PBEsol on r²SCAN+rVV10 geometries predicts that (Zn, Ta) co-doped anatase TiO<sub>2</sub> (4 Zn_Ti + 8 Ta_Ti in 12 f.u.) (most stable configuration found, cell and ions fully relaxed, P-1 symmetry, ideal anatase axes (a ≤ b)) (remark: not checked against measurements) has a mean O Born charge Z* parallel to a of -2.63 e, an average O Born charge Z* parallel to b of -2.78 e and a mean cc component of the Born effective charge tensor of O of -2.43 e.